First-principles data

formula; symmetry; functional; computed band gap [eV]
Na2AlBS4; P2/c; r²SCAN+rVV10; 3.3